First-principles data

Crystal & Symmetry & System & Functional & Remark & Result \\
\hline
the gas-phase dissociation W(CO)4(PF3)⁺ → W(CO)3(PF3)⁺ + CO & - & - & ωB97M-V//ωB97X-D3(BJ) & not checked against measurements; far from the other functionals & dissociation energy at 0 K 1.79 eV \\
CoCp(CO)2 adsorbed on hydroxylated rutile SnO2(110), with 4.7 terminal OH and 4.7 bridging OH per nm² & - & coverage 0.78 per nm², intact & r2SCAN+rVV10 & the gap nearly closes, so it's sensitive to the cell and method & shortest hydrogen bond (O-H···O, from the surface's H to the acceptor) 2.05 Å; largest change in Co-C bond length on adsorption 0.016 Å \\
FeSi-type PtAl & - & - & DFT-PBEsol & not checked against measurements & squared Drude plasma energy 7.67 eV² \\
structural model 2 of SiO2 on (001)-oriented Si & - & O atom (bonded to 2 Si at 1.62 to 1.64 Å with an angle of 142°; 3.5 Å from the defect's centre; 1.4 Å into the amorphous SiO2 from the interface) at a Si dangling bond (backed by three Si, a model of the Pb1 centre) (charge +1; 1.4 Å into the Si from the interface) in a stack & PBEsol ΔSCF on HSE06 geometries & atoms' shifts narrowly missed their lab check; one small model of the interface & core-level O 1s binding-energy shift (relative to the same atom without the defect) 0.34 eV; initial-state part of the O 1s shift (relative to the same atom without the defect) 0.44 eV; final-state (screening) part of the O 1s shift (relative to the same atom without the defect) -0.10 eV \\
gaseous FeCp(SiH3)(CO) & - & name: carbonyl(cyclopentadienyl)(silyl)iron & B2GP-PLYP-D3(BJ)//ωB97X-D3(BJ) & not checked against measurements; spin-contaminated; a ground state's spin is unsure & adiabatic ionization energy (the cation is rearranged) 6.89 eV \\
Cu segregant at the Ti-terminated Rh(111)/TiN(111) coincidence interface & - & substituting on the most compressed Rh site, one solute atom per 1.00 nm², matched at 16:13 surface cells, rotated by 13.9°, TiN strained by -0.4% and -0.4% & DFT-r2SCAN & not checked against measurements; an idealized interface, with no sites tried inside the TiN & segregation energy from a substitutional site in bulk Rh (negative if bound) -0.19 eV \\
CHF3/hydroxylated bixbyite Y2O3(111), bridging OH density 3.1 nm⁻² & - & coverage 0.52 per nm², intact & r2SCAN+rVV10 & - & deformation energy of the surface 0.04 eV; deformation energy of the adsorbate 0.02 eV; interaction energy of the deformed adsorbate and surface -0.65 eV; nonlocal dispersion term of the adsorption energy -0.17 eV; zero-point energy change on adsorption 0.02 eV; highest harmonic wavenumber of the adsorbate 3117 cm-1 \\
Ir-Al compound IrAl & Pm-3m, cubic & bound F–vacancy pair, with the vacancy on the Al site,, F next to 8 Ir and 6 Al, including the vacancy's formation, F taken from F2 gas, removed Al referred to the pure element & RPBE on rescaled r2SCAN geometries & not checked against measurements; the real crystal is probably full of vacancies, unlike this ideal one & solution energy (without zero-point energy) 1.52 eV; solution energy (with zero-point energy from r2SCAN) 1.53 eV \\